{"formula": "Cd7HgS7Se", "sg": "R3m", "case": "+2% uniaxial strain along [0001], other dimensions held", "xc": "PBEsol", "energy relative to the unstrained cell [meV/atom]": 2.519, "uniaxial stress, positive in tension [GPa]": 1.858}
{"formula": "Ga2Cd2O5", "sg": "R3m", "case": "shear strain of +3.6% between the [0001] and [11-20] directions", "xc": "PET-OMat-S (machine-learned potential)", "energy relative to the unstrained cell [meV/atom]": 1.439, "shear stress [GPa]": 0.929}
{"formula": "TiNiSi-type CoMnSi", "case": "under biaxial strain of +3% in the (001) plane, other dimensions fixed", "xc": "PET-OMat-S (machine-learned potential)", "energy relative to the unstrained cell [meV/atom]": 22.32, "mean in-plane stress, positive in tension [GPa]": 9.487}
{"formula": "NbTa3C2", "sg": "C2/m", "case": "+1.5% biaxial strain in the (001) plane", "xc": "MACE-MPA-0 (machine-learned potential)", "energy relative to the unstrained cell [meV/atom]": 9.492, "mean in-plane stress, positive in tension [GPa]": 7.052}
{"formula": "InAgSeTe", "sg": "R3m", "case": "(0001) plane strained biaxially by +1.2%", "xc": "MACE-MPA-0 (machine-learned potential)", "energy relative to the unstrained cell [meV/atom]": 2.033, "mean in-plane stress, positive in tension [GPa]": 0.849}
{"formula": "Tl3AsS3", "sg": "R3m", "case": "under biaxial strain of +1.6% in the (0001) plane, other dimensions fixed", "xc": "LDA", "energy relative to the unstrained cell [meV/atom]": 2.405, "mean in-plane stress, positive in tension [GPa]": 1.011}
{"formula": "Y3Ru2In", "sg": "P4/mmm", "case": "+2% uniaxial strain along [100], other dimensions held", "xc": "PET-MAD-S 1.6 (machine-learned potential)", "energy relative to the unstrained cell [meV/atom]": 4.885, "uniaxial stress, positive in tension [GPa]": 3.478}
{"formula": "Al4Ni3Co", "sg": "Pmmm", "case": "(100) plane strained biaxially by +1%", "xc": "MEAM (force field)", "energy relative to the unstrained cell [meV/atom]": 1.459, "mean in-plane stress, positive in tension [GPa]": 1.901}
{"formula": "CoPt2Ni9", "sg": "P4/mmm", "case": "+0.8% uniaxial strain along [100]", "xc": "SevenNet-0 (machine-learned potential)", "energy relative to the unstrained cell [meV/atom]": 0.234, "uniaxial stress, positive in tension [GPa]": 0.813}
{"formula": "WGeO4", "sg": "Pnna", "case": "under biaxial strain of +2% in the (001) plane, other dimensions fixed", "xc": "PBEsol", "energy relative to the unstrained cell [meV/atom]": 6.070, "mean in-plane stress, positive in tension [GPa]": 3.900}
{"formula": "Al7GaP2As6", "sg": "Pm", "case": "under biaxial strain of +2% in the (100) plane, other dimensions fixed", "xc": "GFN1-xTB (tight binding)", "energy relative to the unstrained cell [meV/atom]": 7.890, "mean in-plane stress, positive in tension [GPa]": 2.767}
{"formula": "Sc2S3", "sg": "Fddd", "case": "uniaxially strained by -0.8% along [001]", "xc": "SevenNet-l3i5 (machine-learned potential)", "energy relative to the unstrained cell [meV/atom]": 0.413, "uniaxial stress, positive in tension [GPa]": -0.771}
{"formula": "AlGa3Pt4Sr2", "sg": "P-4m2", "case": "uniaxially strained by +2% along [001]", "xc": "PET-MAD-S 1.6 (machine-learned potential)", "energy relative to the unstrained cell [meV/atom]": 0.702, "uniaxial stress, positive in tension [GPa]": 0.559}
{"formula": "Al4CO4", "sg": "Cmc21", "case": "-1% biaxial strain in the (001) plane", "xc": "LAK", "energy relative to the unstrained cell [meV/atom]": 2.153, "mean in-plane stress, positive in tension [GPa]": -2.713}
{"formula": "211 MAX phase AlTi2C", "case": "uniaxially strained by -3% along [1-100], zero transverse strain", "xc": "SevenNet-0 (machine-learned potential)", "energy relative to the unstrained cell [meV/atom]": 9.565, "uniaxial stress, positive in tension [GPa]": -7.434}
{"formula": "HfTe5", "sg": "Cmcm", "case": "-4.5% uniaxial strain along [100], other dimensions held", "xc": "SCAN+rVV10", "remark": "doubtful", "energy relative to the unstrained cell [meV/atom]": 18.02}
{"formula": "Ga4Mn", "sg": "Im-3m", "case": "under biaxial strain of +2% in the (110) plane, other dimensions fixed", "xc": "PBEsol", "remark": "not the ground state", "energy relative to the unstrained cell [meV/atom]": 9.925, "mean in-plane stress, positive in tension [GPa]": 4.537}
{"formula": "Al2NP", "sg": "R3m", "case": "+1.6% biaxial strain in the (10-10) plane, other dimensions held", "xc": "PBEsol+D3", "energy relative to the unstrained cell [meV/atom]": 6.759, "mean in-plane stress, positive in tension [GPa]": 4.306}
{"formula": "Ni3Hf3Ge2Si", "sg": "P-62m", "case": "(10-10) plane strained biaxially by +2.4%", "xc": "r2SCAN", "remark": "doubtful", "energy relative to the unstrained cell [meV/atom]": 13.40}
{"formula": "C5H13N3O3", "sg": "P-1", "case": "under biaxial strain of +2% in the (001) plane, other dimensions fixed", "xc": "r2SCAN+rVV10", "energy relative to the unstrained cell [meV/atom]": 1.109, "mean in-plane stress, positive in tension [GPa]": 1.008}
{"formula": "Y2C3N6", "sg": "R-3c", "case": "(0001) plane strained biaxially by +2.4%", "xc": "PBEsol", "energy relative to the unstrained cell [meV/atom]": 4.960, "mean in-plane stress, positive in tension [GPa]": 2.221}
{"formula": "OsO2F4", "sg": "P6_1", "case": "(0001) plane strained biaxially by +0.5%", "xc": "r2SCAN+D3(BJ)", "energy relative to the unstrained cell [meV/atom]": 0.065, "mean in-plane stress, positive in tension [GPa]": 0.184}
{"formula": "Sn6GeSi5", "sg": "P3m1", "case": "(11-20) plane strained biaxially by +0.75%", "xc": "GFN1-xTB (tight binding)", "energy relative to the unstrained cell [meV/atom]": 1.052, "mean in-plane stress, positive in tension [GPa]": 0.835}
{"formula": "Bi2O2ClBr", "case": "2D form, strained -2% along both in-plane axes", "xc": "PBEsol", "energy relative to the unstrained cell [meV/atom]": 8.786, "mean in-plane stress, positive in tension [N/m]": -2.860}
{"formula": "TiS3", "sg": "P2_1/m", "case": "shear strain of +1.5% between the [010] and [001] directions", "xc": "r2SCAN+D3(BJ)", "energy relative to the unstrained cell [meV/atom]": 0.305, "shear stress [GPa]": 0.349}
{"formula": "InScTe3", "sg": "Cmc2_1", "case": "uniaxially strained by -4.5% along [100], zero transverse strain", "xc": "rev-vdW-DF2", "energy relative to the unstrained cell [meV/atom]": 13.08, "uniaxial stress, positive in tension [GPa]": -2.916}
{"formula": "BeO", "sg": "P42/mnm", "case": "-3% uniaxial strain along [100], other dimensions held", "xc": "Tersoff (force field)", "energy relative to the unstrained cell [meV/atom]": 10.27, "uniaxial stress, positive in tension [GPa]": -13.97}
{"formula": "Pd6BiAs", "sg": "R-3m", "case": "+1.5% uniaxial strain along [0001], other dimensions held", "xc": "MACE-MPA-0 (machine-learned potential)", "energy relative to the unstrained cell [meV/atom]": 2.260, "uniaxial stress, positive in tension [GPa]": 2.773}
{"formula": "AgOsTaO6", "sg": "P312", "case": "(0001) plane strained biaxially by +2%", "xc": "PET-OMat-S (machine-learned potential)", "energy relative to the unstrained cell [meV/atom]": 7.820, "mean in-plane stress, positive in tension [GPa]": 4.771}
{"formula": "VHfTi2N4", "sg": "R3m", "case": "(0001) plane strained biaxially by +3%", "xc": "GFN1-xTB (tight binding)", "remark": "doubtful: it relaxed to a cell whose proportions differ from the given one's by over 8%", "energy relative to the unstrained cell [meV/atom]": 24.02, "mean in-plane stress, positive in tension [GPa]": 12.87}
{"formula": "LaNiO2", "sg": "P4/mmm", "case": "+1.6% uniaxial strain along [001]", "xc": "PBEsol", "remark": "doubtful", "energy relative to the unstrained cell [meV/atom]": 2.237, "uniaxial stress, positive in tension [GPa]": 3.557}
{"formula": "AlIrLu", "sg": "P-62m", "case": "(0001) plane strained biaxially by -3.6%", "xc": "PBEsol", "remark": "doubtful", "energy relative to the unstrained cell [meV/atom]": 13.45}